Simulation summary

## tetragonal CdY3Al2 [P4/mmm, tetragonal]
LDA results
remark: doubtful: it includes the strain energy of another functional's geometry
heat of formation: -0.44 eV/atom

## tetragonal ordered Mg0.5Zn0.5O [P4/mmm, tetragonal], superlattice, 1/1 stacking
rigid-ion Morse (force field) results
volume per atom: 9.3 Å^3/atom

## Mg2Pt2AlGa [P-6m2], 1 + 1 superlattice
PBEsol results
volume per atom: 15.9 Å^3/atom

## orthorhombic InS [Pnnm, orthorhombic]
PBEsol results
heat of formation: -0.53 eV/atom
lab value: formation enthalpy -133.9 kJ/mol (298 K)

## tetragonal FePd2Cu [P4/mmm, tetragonal]
EAM (force field) results
Hill-averaged shear modulus G_H: 47.32 GPa
Hill Young's modulus E_H: 129.6 GPa
C11: 245.5 GPa
C12: 105.4 GPa
C13: 150.6 GPa
C33: 181.6 GPa

## orthorhombic HgAsP [I212121, orthorhombic]
r2SCAN results
average DOS within approximately ±0.4 eV of the Fermi level: 0.113 states/eV per atom

## Ni4Au [Immm]
EAM (force field) results
volume per atom: 12.2 Å^3/atom

## orthorhombic CrFePt2 [Pmm2, orthorhombic]
r2SCAN results
remark: not the ground state
heat of formation: -0.27 eV/atom

## RuWO4 [Cmmm], 1 + 1 superlattice
r2SCAN results
average distance from W to its 6 nearest neighbors: 1.970 angstrom

## orthorhombic Cu3FeSe2S2 [Cmm2, orthorhombic], superlattice, 1/1 stacking
HISS results
volume per atom: 20.6 Å^3/atom

## PbSeS [P4/nbm], 2 + 2 superlattice
PBEsol results
calculated VBM–CBM gap: 0.00 eV

## tetragonal IrRh2Al3 [P4/mmm, tetragonal]
PBEsol results
average DOS within approximately ±0.4 eV of the Fermi level: 0.327 states/eV per atom
Hill-averaged shear modulus G_H: 113.2 GPa
Hill Young's modulus E_H: 290.7 GPa
C11: 354.0 GPa
C12: 157.3 GPa
C13: 161.4 GPa